Simulation summary

| formula | space group | method | remark | Pugh ratio (K/G) | longitudinal sound velocity vL [km s⁻¹] | transverse sound velocity [km s⁻¹] | vm [km s⁻¹] | Debye characteristic temperature [K] | lower limit of lattice thermal conductivity [W m⁻¹ K⁻¹] |
|---|---|---|---|---|---|---|---|---|---|
| tetragonal YMnSi | P4/nmm, No. 129 | r²SCAN | metallic, and in good metals electrons carry most of the heat | 1.30 | 5.95 | 3.66 | 4.04 | 449 | 1.0 |